r²SCAN predicts that tetragonal In₈Pd₃Mg₄ [#115] has a spectral extent of optical hyperbolicity of 0.00 eV and an absorptive part ε2 of the interband dielectric function averaged from 800 to 2500 nm of 67.
r²SCAN predicts that rhombohedral Cu₅Pd₁₂Sr₂ [#166] has a spectral extent of optical hyperbolicity of 0.00 eV and an absorptive part ε2 of the interband dielectric function averaged from 800 to 2500 nm of 39.
r²SCAN predicts that orthorhombic ordered Mg₀.₄Zn₀.₆ [#64] has a spectral extent of optical hyperbolicity of 0.00 eV and an absorptive part ε2 of the interband dielectric function averaged from 800 to 2500 nm of 64.
r²SCAN gives orthorhombic Ga₉Rh₂Ba₃ [#71] a spectral extent of optical hyperbolicity of 0.00 eV and an absorptive part ε2 of the interband dielectric function averaged from 800 to 2500 nm of 33.
r2SCAN+rVV10 gives Sc3CF3 [R-3] a spectral extent of optical hyperbolicity of 0.36 eV and an absorptive part ε2 of the interband dielectric function averaged from 800 to 2500 nm of 5.1.
r²SCAN gives hexagonal Co₃YGe₂ [#191] a spectral extent of optical hyperbolicity of 0.00 eV and an absorptive part ε2 of the interband dielectric function averaged from 800 to 2500 nm of 32.
r²SCAN gives YbSn [P4/mmm] a spectral extent of optical hyperbolicity of 0.00 eV and an absorptive part ε2 of the interband dielectric function averaged from 800 to 2500 nm of 39.
r²SCAN predicts that tetragonal In₆Au₄Sr [#121] has a spectral extent of optical hyperbolicity of 0.00 eV and an absorptive part ε2 of the interband dielectric function averaged from 800 to 2500 nm of 54.
r²SCAN gives rhombohedral Al₂Ag₄MgCa [#166] a spectral extent of optical hyperbolicity of 0.00 eV and an absorptive part ε2 of the interband dielectric function averaged from 800 to 2500 nm of 28.
r²SCAN gives SrY2Ag [P4mm] a spectral extent of optical hyperbolicity of 0.00 eV and an absorptive part ε2 of the interband dielectric function averaged from 800 to 2500 nm of 28.
r²SCAN predicts that rhombohedral AlSrF₆ [#166] has a spectral extent of optical hyperbolicity of 0.16 eV and an absorptive part ε2 of the interband dielectric function averaged from 800 to 2500 nm of 2.9.
r²SCAN gives monoclinic In₇Zn₄La₃ [#12] a spectral extent of optical hyperbolicity of 0.00 eV and an absorptive part ε2 of the interband dielectric function averaged from 800 to 2500 nm of 43.
r²SCAN predicts that tetragonal Al₂CuZr₄ [#107] has a spectral extent of optical hyperbolicity of 0.00 eV and an absorptive part ε2 of the interband dielectric function averaged from 800 to 2500 nm of 50.
r²SCAN gives tetragonal InNb₅Ta₄ [#123] a spectral extent of optical hyperbolicity of 0.00 eV and an absorptive part ε2 of the interband dielectric function averaged from 800 to 2500 nm of 53.
r²SCAN gives triclinic WTa₄Ti₂ [#2] a spectral extent of optical hyperbolicity of 0.00 eV and an absorptive part ε2 of the interband dielectric function averaged from 800 to 2500 nm of 55.
r²SCAN predicts that tetragonal In₄Au₃MgBa₂ [#115] has a spectral extent of optical hyperbolicity of 0.00 eV and an absorptive part ε2 of the interband dielectric function averaged from 800 to 2500 nm of 25.
r²SCAN gives orthorhombic IrNiYb [#74] a spectral extent of optical hyperbolicity of 0.00 eV and an absorptive part ε2 of the interband dielectric function averaged from 800 to 2500 nm of 55.
r²SCAN predicts that rhombohedral Ni₇Mg₂Ca₃ [#166] has a spectral extent of optical hyperbolicity of 0.00 eV and an absorptive part ε2 of the interband dielectric function averaged from 800 to 2500 nm of 45.
r²SCAN gives tetragonal CuSr₂H₆ [#139] a spectral extent of optical hyperbolicity of 1.06 eV and an absorptive part ε2 of the interband dielectric function averaged from 800 to 2500 nm of 2.7.
r²SCAN predicts that orthorhombic AuPt₂MgO₆ [#65] has a spectral extent of optical hyperbolicity of 0.30 eV and an absorptive part ε2 of the interband dielectric function averaged from 800 to 2500 nm of 1.3.
r²SCAN predicts that tetragonal ordered Mg₃In₀.₇₅Ga₀.₂₅ [#123] has a spectral extent of optical hyperbolicity of 0.00 eV and an absorptive part ε2 of the interband dielectric function averaged from 800 to 2500 nm of 43.
r²SCAN predicts that tetragonal Pd₃IrY₂Ge₄ [#115] has a spectral extent of optical hyperbolicity of 0.00 eV and an absorptive part ε2 of the interband dielectric function averaged from 800 to 2500 nm of 27.
r²SCAN predicts that Pd4TlSb2As [Imm2] has a spectral extent of optical hyperbolicity of 0.00 eV and an absorptive part ε2 of the interband dielectric function averaged from 800 to 2500 nm of 51.
r²SCAN predicts that orthorhombic Ag₅Ca₆Sb [#71] has a spectral extent of optical hyperbolicity of 0.00 eV and an absorptive part ε2 of the interband dielectric function averaged from 800 to 2500 nm of 27.
r²SCAN predicts that V2W3Mo2 [C2/m] has a spectral extent of optical hyperbolicity of 0.00 eV and an absorptive part ε2 of the interband dielectric function averaged from 800 to 2500 nm of 42.
r²SCAN gives monoclinic NbHfMg₂N₄ [#10] a spectral extent of optical hyperbolicity of 0.49 eV and an absorptive part ε2 of the interband dielectric function averaged from 800 to 2500 nm of 0.70.
r²SCAN gives orthorhombic In₅Th₃ [#63] a spectral extent of optical hyperbolicity of 0.00 eV and an absorptive part ε2 of the interband dielectric function averaged from 800 to 2500 nm of 42.
r²SCAN gives orthorhombic InIr₂Mg₃ [#65] a spectral extent of optical hyperbolicity of 0.00 eV and an absorptive part ε2 of the interband dielectric function averaged from 800 to 2500 nm of 42.
r²SCAN predicts that Ta2NbZn [P4/mmm] has a spectral extent of optical hyperbolicity of 0.00 eV and an absorptive part ε2 of the interband dielectric function averaged from 800 to 2500 nm of 36.
r²SCAN predicts that LaZnGa4 [P6/mmm] has a spectral extent of optical hyperbolicity of 0.00 eV and an absorptive part ε2 of the interband dielectric function averaged from 800 to 2500 nm of 71.
r²SCAN gives tetragonal CuPdMg₄ [#97] a spectral extent of optical hyperbolicity of 0.00 eV and an absorptive part ε2 of the interband dielectric function averaged from 800 to 2500 nm of 36.
r²SCAN gives hexagonal Sn₂Ni₆Si [#189] a spectral extent of optical hyperbolicity of 0.00 eV and an absorptive part ε2 of the interband dielectric function averaged from 800 to 2500 nm of 31.